Simulation summary

## trigonal Zr2Se [#164]
HSE results
ΔHf: -1.00 eV per atom

## Nb2Se [P4/nmm]
SCAN+rVV10 results
ΔHf: -0.59 eV per atom